Simulation summary

HSE06+D3(BJ) run on trigonal TiNb3S4Se4 (P3m1, no. 156), external pressure of 1.5 GPa finished: total magnetic moment per atom = 0.2 μB per atom
PBEsol run on hexagonal TiVAs (P-62m, no. 189) finished: total magnetic moment per atom = 0.3 μB per atom
r2SCAN run on monoclinic Nb5Fe (C2/m, no. 12), same cell size and shape as Zr5Fe finished: total magnetic moment per atom = 0.1 μB per atom
HISS run on Zr2OsCo (R-3m), +1.5% biaxial strain in the (110) plane (remark: not the ground state) finished: total magnetic moment per atom = 0.0 μB per atom
r2SCAN run on orthorhombic Fe2Pt3Al (Cmmm, no. 65), FM finished: total magnetic moment per atom = 1.1 μB per atom
HSE06 run on HfFeRhIn (F-43m), on the lattice of HfFeRhAl finished: total magnetic moment per atom = 0.0 μB per atom
optB88-vdW+SOC run on pyrite-type NiF2 finished: total magnetic moment per atom = 0.7 μB per atom
rev-vdW-DF2 run on monoclinic HfMoSn2Se8 (C2/m, no. 12), under biaxial strain of -2.25% in the (010) plane finished: total magnetic moment per atom = 0.0 μB per atom
r2SCAN-L run on hexagonal H4CrNBr3 (P6_3, no. 173) finished: total magnetic moment per atom = 0.4 μB per atom
r2SCAN run on hexagonal DyFe3B2 (P6/mmm, no. 191), sheared by +4.5% between the [11-20] and [0001] axes (remark: doubtful: a reported test of magnetic order or of stability may not show what is said of it) finished: total magnetic moment per atom = 1.5 μB per atom
HSE06 run on MoAu3Te4 (P-43m), on the lattice of MoCu3Te4 finished: total magnetic moment per atom = 0.1 μB per atom
AM05 run on tetragonal Hf4MnCu (P4/mmm, no. 123), +1% strain applied along the [100] axis finished: total magnetic moment per atom = 0.1 μB per atom
LDA run on U2N3 (P-3m1) finished: total magnetic moment per atom = 0.5 μB per atom
OFR2 run on cubic TiOsFeAl (F-43m, no. 216), (001) biaxial strain, ε∥ = +3.6%, ε⊥ = 0 finished: total magnetic moment per atom = 0.2 μB per atom
LDA run on RhNiAl (P3m1) (remark: doubtful) finished: total magnetic moment per atom = 0.0 μB per atom
PBEsol run on tetragonal TlMnOSe (P4/nmm, no. 129) finished: total magnetic moment per atom = 0.9 μB per atom